First-principles data

| Formula | Space group | System | Theory | Remark | Result |
|---|---|---|---|---|---|
| Na3LiP2O7 | C2221 | (110) surface, ending in Na over O (out of LiO), Li (out of LiO), O and NaPO, from the bulk band edges | HSE06 | - | ionization potential 6.77 eV |
| RuYNaH6 | F-43m | zirconium-for-yttrium substitution, in the growth limit that most favours this defect | r2SCAN with HSE06 band edges | - | formation energy (charge +1, Fermi level at VBM) -0.60 eV; formation energy (charge 0, Fermi level at VBM) 3.01 eV |
| IrNa2K2O4 (010) surface | P21/c | top layer 2 O, then 2 Na, from the bulk band edges | r²SCAN | - | ionization potential 3.67 eV |
| VTaCa2O6 (010) surface | P21/c | top layer 2 O, then Ca | r2SCAN+U | - | filled surface-state position with respect to the VB maximum 0.39 eV; tensile surface stress τ averaged over in-plane directions 0.6 N/m |
| TaVO4 | C2/m | (010) surface, ending in TaVO4 over TaVO4, from the bulk band edges | r2SCAN+U | - | ionization potential 5.24 eV |
| InMg2AgSe4 | I-42m | magnesium vacancy | r2SCAN+rVV10 with HSE06 band edges | further charges may be stable | (-/2-) double acceptor level above the valence band 1.28 eV; (-/2-) double acceptor level below the conduction band 0.93 eV |
| ZrSi2 | Cmcm | Si/Zr site exchange, charge: 0 | r²SCAN | - | formation energy of a close antisite pair 3.82 eV |
| In4Zn2Sr3 (010) surface | C2/m | top layer In4Zn2Sr3, then In4Zn2Sr3 | r²SCAN | - | outward shift δz of outer Sr atoms with respect to mid-slab 0.05 Å; outward shift δz of outer Zn atoms with respect to mid-slab -0.13 Å |
| rock-salt MgSe | Fm-3m | As on Se's site | r2SCAN with HSE06 band edges | further charges may be stable | (3+/+) transition level above the valence band 0.33 eV; (3+/+) transition level below the conduction band 2.33 eV; (+/0) donor level above the valence band 0.47 eV; (+/0) donor level below the conduction band 2.19 eV; (0/-) acceptor level above the valence band 0.95 eV; (0/-) acceptor level below the conduction band 1.71 eV |
| kesterite-type ZnCu2GeS4 | - | interstitial copper (Cu_i) diffusion, ion charge: 1, path: the easiest | r2SCAN on a learned potential's paths | - | migration energy ΔE_m 0.09 eV |
| AlCu7 (100) surface | Fm-3m | top layer Cu3Al, then 4 Cu | r²SCAN | - | work function Φ 4.52 eV |
| Co21Ge2B6 | Fm-3m | (100) surface, ending in half a plane of Ge over B | r²SCAN | - | specific surface energy 2.32 J/m2 |
| olivine-type Mg2SiSe4 | - | silicon-on-magnesium antisite, 4a site at (0, 0, 0) | r2SCAN with HSE06 band edges | - | (2+/+) double donor level above the valence band 0.95 eV; (2+/+) double donor level below the conduction band 2.12 eV; (+/0) donor level above the valence band 1.30 eV; (+/0) donor level below the conduction band 1.76 eV |
| LaZnPO | P4/nmm | F on O's site, in the growth that favours it most | r2SCAN with HSE06 band edges | further charges may be stable | formation energy (charge +1, Fermi level at VBM) -1.25 eV; formation energy (charge 0, Fermi level at VBM) 0.17 eV |
| AuNpO8Te2 | C2/m | - | HSE06 | - | calculated energy band gap of an isolated layer 0.96 eV |
| α-Ge | - | sulfur-vacancy complex | r²SCAN | - | E_bind for S_Ge[+] + V_Ge[-] -> (S_Ge–V_Ge)[0] (> 0 is attractive) 2.03 eV; E_bind for S_Ge[+] + V_Ge[2-] -> (S_Ge–V_Ge)[-] (> 0 is attractive) 2.14 eV; E_bind for S_Ge[0] + V_Ge[2-] -> (S_Ge–V_Ge)[2-] (> 0 is attractive) 2.07 eV |
| anatase TiO2 | I41/amd | Y on Ti's site next to a vacancy of O | HSE06 | - | E_bind for Y_Ti[0] + V_O[2+] -> (Y_Ti–V_O)[2+] (> 0 is attractive) -0.08 eV |
| monoclinic ZrO2 | P21/c | aluminum-for-zirconium substitution neighboring a calcium-for-zirconium substitution | r²SCAN | the host may rearrange around Al_Zr–Ca_Zr(+1); a lower state of Al_Zr–Ca_Zr(+1) may be missing; the host may rearrange around Al_Zr(+1); the host may rearrange around Ca_Zr(0) | E_bind for Al_Zr[+] + Ca_Zr[0] -> (Al_Zr–Ca_Zr)[+] (> 0 is attractive) 0.77 eV |
| PbLi3KO4 (010) surface | P-1 | top layer K, then O, from the bulk band edges | HSE06 | - | ionization potential 5.09 eV |
| Ag2ZnSiO4 | I-4 | (110) surface, ending in half a plane of AgZn over O, from the bulk band edges | HSE06 | - | electron affinity (EA) 4.54 eV |
| In2O3 | - | interstitial bromine (Br_i) diffusion, bixbyite, +1 charge state | RPA+ on HSE06's orbitals | this method missed its lab check | barrier to long-range migration in 3D 1.18 eV |
| InBa2O3F | P4/nmm | potassium-for-barium substitution, 2c position, (x, y, z) = (0.25, 0.25, 0.38) | r2SCAN with HSE06 band edges | further charges may be stable | zero-phonon line for electron capture in charge state 0 3.18 eV; lattice relaxation energy for electron capture by the 0 charge state 0.91 eV; ⟨ħω⟩ (e⁻ capture, initial q = 0) 43 meV; Huang–Rhys factor S (lower bound, electron capture, q = 0) 21.2; classical CC-diagram barrier to nonradiative electron trapping by a defect of charge 0 1.40 eV; PL band maximum ħω_max for radiative capture of a CBM electron in charge state 0 2.26 eV |
| VSe4 (10-1) surface | C2/c | top layer Se, then 2 Se and Se | r2SCAN+rVV10 | - | specific surface energy 0.20 J/m2 |
| CaB2O(OH)6·2H2O | P-1 | neutral H vacancy, site 2i at 0.4 0.42 0.45, H-rich | r2SCAN+rVV10 | - | unrelaxed E_form 3.06 eV; change in total magnetic moment 1 Bohr magnetons |
| InAu2Tm2 (100) surface | P4/mbm | top layer In, then Au | r²SCAN | - | work function Φ 4.33 eV |
| Pd5Ge (110) surface | C2/m | top layer Pd, then Pd and Pd | r²SCAN | - | work function Φ 4.95 eV |
| Al2GaN3 | Cc | aluminum self-interstitial, in the growth limit that most favours this defect | r2SCAN with HSE06 band edges | - | formation energy (charge +3, Fermi level at VBM) -1.18 eV; formation energy (charge +2, Fermi level at VBM) 2.44 eV; formation energy (charge +1, Fermi level at VBM) 5.76 eV; formation energy (charge 0, Fermi level at VBM) 9.92 eV; formation energy (charge -1, Fermi level at VBM) 14.59 eV |
| CdK4Cl6 (01-12) surface | R-3c | top layer a half layer of K, then Cl, from the bulk band edges | r2SCAN+rVV10 | - | ionization potential 5.38 eV |
| Sr2Cu3O4Br2 | I4/mmm | (112) surface, ending in Sr over CuO2Br2, from the bulk band edges | HSE06 | - | electron affinity (EA) 2.27 eV |
| BiTlS2 | R-3m | bismuth vacancy, in the growth limit that most favours this defect | r2SCAN+rVV10 with HSE06 band edges | further charges may be stable | formation energy (charge +3, Fermi level at VBM) 1.58 eV; formation energy (charge +2, Fermi level at VBM) 1.73 eV; formation energy (charge +1, Fermi level at VBM) 1.38 eV; formation energy (charge -3, Fermi level at VBM) 1.74 eV |
| ZrAc2Cs2Se6 | C2/m | magnesium-for-actinium substitution | HSE06 | - | (3+/+) transition level above the valence band 0.44 eV; (3+/+) transition level below the conduction band 2.24 eV; (+/-) transition level above the valence band 0.98 eV; (+/-) transition level below the conduction band 1.70 eV |
| Ca4GdO10B3 | Cm | neutral boron vacancy, 2a site (0.73, 0, 0.37), B-rich conditions | r²SCAN | - | unrelaxed E_form 11.17 eV; change in total magnetic moment 1 Bohr magnetons |